Computed values

Formula  Symmetry  Case  Theory  Result
Mo1 O4 W1  P-6m2, hexagonal  -0.5% uniaxial strain along [1-100]  PBE+D3(BJ)  volume 11.4 Å³/atom
O4 Si1 Sn1  Pmn2₁, orthorhombic  +1% biaxial strain in the (001) plane  vdW-DF-C09  volume 10.2 Å³/atom
HgZnS2  P63mc  -  PBE  energy of formation -0.47 eV/atom
Al1 B2 N4 Sc1  R3m, rhombohedral  -  PET-OMAD-S (machine-learned potential)  energy of formation -0.97 eV/atom